Calculations on Ti2AuC in R-3m with r²SCAN yield a density of states within about 0.2 eV of the Fermi level of 0.772 states/eV per atom, a mean Fermi velocity of 2.525 10⁵ m/s, a Drude plasma energy (mean over directions) of 3.711 eV, a Drude plasma energy (in the basal plane) of 4.129 eV, a Drude plasma energy (along c) of 2.686 eV and a resistivity times mean free path, ρλ (mean over directions) of 12.75 10⁻¹⁶ Ω m². With DFT-LDA, we obtain for WC-type ZrS in P-6m2 (+1% biaxial strain in the (10-10) plane) a density of states within about 0.2 eV of the Fermi level of 0.121 states/eV per atom, an energy relative to the unstrained cell of 2.864 meV/atom and a mean in-plane stress, positive in tension of 2.840 GPa. With GGA-PBEsol, we obtain for L12 MnPt3 in Pm-3m (+1.6% (110) biaxial strain) a density of states within about 0.2 eV of the Fermi level of 0.829 states/eV per atom, a mean Fermi velocity of 3.986 10⁵ m/s, a spin polarisation near the Fermi level of 27.96 %, a largest spin moment on one atom of 3.800 μB, an energy relative to the unstrained cell of 9.780 meV/atom and a mean in-plane stress, positive in tension of 6.584 GPa. As measured, unstrained MnPt3 (Cu3Au type, Pm-3m) has an ordered moment of 3.6 μB (for Mn, 77 K, atomically ordered). With r²SCAN, we obtain for β-TiCu3 (uniaxial strain ∥ [010]: -2%) a density of states within about 0.2 eV of the Fermi level of 0.624 states/eV per atom, an energy relative to the unstrained cell of 2.268 meV/atom and a uniaxial stress, positive in tension of -2.995 GPa.